At the r2SCAN level, MoAs2 [C2/m, no. 12] shows an average bond length from Mo to its 11 closest atoms of 2.801 Å.